Crystal & Symmetry & Case & Method & Remark & Result \\
\hline
BAl3Sb4 & R3m & at 1.5 GPa & MACE-MPA-0 (machine-learned potential) & without LO-TO splitting & highest Γ-point phonon frequency 464 cm-1 \\
NbAgCo$_{4}$ & F$\bar{4}$3m & lattice parameters set to NbAgCu$_{4}$ values & HSE06 hybrid DFT & - & total magnetic moment per atom 0.91 μ_B/atom \\
Rb$_{3}$CuI$_{2}$ & Immm & +1.5% (001) biaxial strain & DFT (PBEsol) & - & average volume per atom 47.5 A^3/atom \\
GaAl$_{3}$AsSb$_{3}$ & R3m & - & r2SCAN meta-GGA & - & lowest q = 0 optical phonon frequency ν$_{opt}$ (minus sign if imaginary) 43.69 cm-1 \\